Calculations on MnGa2AsO8 [Cmmm, No. 65] with r2SCAN+U yield a Mn 3d orbital occupancy per atom of 4.7, a Mn 3d-band center vs. E_F (occupied states) of -3.93 eV, a Ga 4s orbital occupancy per atom of 0.5, a Ga 4s-band center vs. E_F (occupied states) of -5.96 eV, a Ga 4p orbital occupancy per atom of 0.7 and a Ga 4p-band center vs. E_F (occupied states) of -3.99 eV. Calculations on Ba2PtIn2 [C2/m] with r2SCAN yield an In 5p orbital occupancy per atom of 2.5 and an In 5p-band center vs. E_F (occupied states) of -1.83 eV. With r2SCAN, we obtain for SrScS2F [P4/mmm, No. 123] a Sc 3d orbital occupancy per atom of 1.4, a Sc 3d-band center vs. VBM (occupied states) of -3.68 eV, a S 3p orbital occupancy per atom of 5.1, a S 3p-band center vs. VBM (occupied states) of -2.06 eV, a F 2p orbital occupancy per atom of 5.6 and a F 2p-band center vs. VBM (occupied states) of -5.92 eV. With r2SCAN+rVV10, we obtain for Ba3As2S7 [C2/c, No. 15] a Ba 5p orbital occupancy per atom of 6.0, a Ba 5p-band center vs. VBM (occupied states) of -11.87 eV, an As 4s orbital occupancy per atom of 1.8, an As 4s-band center vs. VBM (occupied states) of -10.07 eV, an As 4p orbital occupancy per atom of 2.8 and a S 3p orbital occupancy per atom of 4.8. With r2SCAN, we obtain for MgRh2Ir [Imm2, No. 44] a Rh 4d orbital occupancy per atom of 8.3, a Rh 4d-band center vs. E_F (occupied states) of -2.85 eV, an Ir 5d orbital occupancy per atom of 8.1 and an Ir 5d-band center vs. E_F (occupied states) of -3.17 eV. With r2SCAN, we obtain for Tl2TcF7 [C2/c, No. 15] a Tl 6s orbital occupancy per atom of 1.9, a Tl 6s-band center vs. VBM (occupied states) of -2.38 eV, a Tl 6p orbital occupancy per atom of 0.4, a Tl 6p-band center vs. VBM (occupied states) of -3.93 eV, a Tc 4d orbital occupancy per atom of 4.3 and a Tc 4d-band center vs. VBM (occupied states) of -4.48 eV. Calculations on TlAgSnF6 [P312, No. 149] with r2SCAN yield a Tl 6s orbital occupancy per atom of 1.9, a Tl 6s-band center vs. VBM (occupied states) of -2.21 eV, a Tl 6p orbital occupancy per atom of 0.3, a Tl 6p-band center vs. VBM (occupied states) of -3.95 eV, an Ag 4d orbital occupancy per atom of 10 and an Ag 4d-band center vs. VBM (occupied states) of -0.51 eV. With r2SCAN+rVV10, we obtain for CsCuPaTe3 [Cmcm, No. 63] a Cs 5p orbital occupancy per atom of 6.0, a Cs 5p-band center vs. VBM (occupied states) of -9.24 eV, a Cu 3d orbital occupancy per atom of 9.8, a Cu 3d-band center vs. VBM (occupied states) of -2.55 eV, a Pa 6d orbital occupancy per atom of 2.6 and a Pa 5f orbital occupancy per atom of 1.9. Calculations on Ca2AuP [Amm2, No. 38] with r2SCAN yield an Au 5d orbital occupancy per atom of 9.8, an Au 5d-band center vs. E_F (occupied states) of -4.55 eV, a P 3p orbital occupancy per atom of 4.8 and a P 3p-band center vs. E_F (occupied states) of -1.84 eV. Calculations on Hf3ZrO [Cm, No. 8] with r2SCAN yield a Hf 5d orbital occupancy per atom of 2.8, a Hf 5d-band center vs. E_F (occupied states) of -1.91 eV, a Zr 4d orbital occupancy per atom of 3.0, a Zr 4d-band center vs. E_F (occupied states) of -1.66 eV, an O 2p orbital occupancy per atom of 4.8 and an O 2p-band center vs. E_F (occupied states) of -7.60 eV. Calculations on Tm5(BO3)2F9 [C2/c] with r2SCAN yield a Tm 5d orbital occupancy per atom of 1.0, a Tm 5d-band center vs. VBM (occupied states) of -3.53 eV, a B 2p orbital occupancy per atom of 1.0, a B 2p-band center vs. VBM (occupied states) of -4.28 eV, an O 2p orbital occupancy per atom of 4.9 and an O 2p-band center vs. VBM (occupied states) of -2.33 eV. Calculations on Au8Zn2Al [C2/m] with r2SCAN yield an Au 5d orbital occupancy per atom of 9.7, an Au 5d-band center vs. E_F (occupied states) of -4.78 eV, a Zn 3d orbital occupancy per atom of 10, a Zn 3d-band center vs. E_F (occupied states) of -7.74 eV, an Al 3p orbital occupancy per atom of 2.6 and an Al 3p-band center vs. E_F (occupied states) of -4.44 eV. With r2SCAN, we obtain for UIr [Cmcm, No. 63] a U 6d orbital occupancy per atom of 2.7, a U 6d-band center vs. E_F (occupied states) of -3.07 eV, a U 5f orbital occupancy per atom of 2.9, a U 5f-band center vs. E_F (occupied states) of -1.00 eV, an Ir 5d orbital occupancy per atom of 7.7 and an Ir 5d-band center vs. E_F (occupied states) of -3.26 eV. With r2SCAN, we obtain for YTiRuSi2 [I-4m2, No. 119] a Si 3p orbital occupancy per atom of 3.0 and a Si 3p-band center vs. E_F (occupied states) of -3.17 eV. Calculations on Y5Ga2 [C2/c] with r2SCAN yield an Y 4d orbital occupancy per atom of 1.9, an Y 4d-band center vs. E_F (occupied states) of -1.23 eV, a Ga 4s orbital occupancy per atom of 1.2, a Ga 4s-band center vs. E_F (occupied states) of -6.18 eV, a Ga 4p orbital occupancy per atom of 2.7 and a Ga 4p-band center vs. E_F (occupied states) of -1.49 eV. Calculations on Ti2Co [Fd-3m] with r2SCAN yield a Ti 3d orbital occupancy per atom of 2.9, a Ti 3d-band center vs. E_F (occupied states) of -1.75 eV, a Co 3d orbital occupancy per atom of 7.9 and a Co 3d-band center vs. E_F (occupied states) of -2.16 eV. Calculations on Pd3Pt4In [I4/mmm] with r2SCAN yield a Pd 4d orbital occupancy per atom of 9.2, a Pd 4d-band center vs. E_F (occupied states) of -2.78 eV, a Pt 5d orbital occupancy per atom of 9.0, a Pt 5d-band center vs. E_F (occupied states) of -3.00 eV, an In 5s orbital occupancy per atom of 1.1 and an In 5s-band center vs. E_F (occupied states) of -6.75 eV. Calculations on Ra2InO3Br [P4/nmm, No. 129] with r2SCAN yield an In 5s orbital occupancy per atom of 0.6, an In 5s-band center vs. VBM (occupied states) of -4.66 eV, an In 5p orbital occupancy per atom of 0.8, an In 5p-band center vs. VBM (occupied states) of -2.61 eV, an O 2p orbital occupancy per atom of 5.2 and an O 2p-band center vs. VBM (occupied states) of -1.19 eV. Calculations on Ca4BiS2 [Cmcm] with r2SCAN+rVV10 yield a Bi 6s orbital occupancy per atom of 1.8, a Bi 6s-band center vs. VBM (occupied states) of -10.53 eV, a Bi 6p orbital occupancy per atom of 4.9, a Bi 6p-band center vs. VBM (occupied states) of -1.96 eV, a S 3p orbital occupancy per atom of 5.4 and a S 3p-band center vs. VBM (occupied states) of -4.18 eV. Calculations on Ac3MnGa2O9 [C2/m, No. 12] with r2SCAN+U yield a Mn 3d orbital occupancy per atom of 4.9, a Mn 3d-band center vs. VBM (occupied states) of -4.27 eV, a Ga 4s orbital occupancy per atom of 0.4, a Ga 4s-band center vs. VBM (occupied states) of -7.54 eV, a Ga 4p orbital occupancy per atom of 0.7 and a Ga 4p-band center vs. VBM (occupied states) of -5.39 eV. With r2SCAN, we obtain for PdPt3Ge2 [Pmc2_1, No. 26] a Pd 4d orbital occupancy per atom of 9.3, a Pd 4d-band center vs. E_F (occupied states) of -3.10 eV, a Pt 5d orbital occupancy per atom of 9.0, a Pt 5d-band center vs. E_F (occupied states) of -3.80 eV, a Ge 4s orbital occupancy per atom of 1.4 and a Ge 4s-band center vs. E_F (occupied states) of -10.06 eV. Calculations on C2H8Ag2ClN5O3S2 [P-1, No. 2] with r2SCAN+rVV10 yield a N 2p orbital occupancy per atom of 3.6, a N 2p-band center vs. VBM (occupied states) of -6.68 eV, a H 1s orbital occupancy per atom of 0.5, a H 1s-band center vs. VBM (occupied states) of -8.72 eV, a S 3p orbital occupancy per atom of 4.4 and a S 3p-band center vs. VBM (occupied states) of -2.70 eV. Calculations on AgMnF6 [I4/mmm, No. 139] with r2SCAN+U yield an Ag 4d orbital occupancy per atom of 9.1, an Ag 4d-band center vs. VBM (occupied states) of -2.44 eV, a Mn 3d orbital occupancy per atom of 4.6, a Mn 3d-band center vs. VBM (occupied states) of -4.12 eV, a F 2p orbital occupancy per atom of 5.6 and a F 2p-band center vs. VBM (occupied states) of -2.86 eV. Calculations on BaCeUS6 [P-31c, No. 163] with r2SCAN+rVV10 yield a U 5f orbital occupancy per atom of 2.8, a U 5f-band center vs. VBM (occupied states) of -1.00 eV, a S 3p orbital occupancy per atom of 4.5 and a S 3p-band center vs. VBM (occupied states) of -1.48 eV.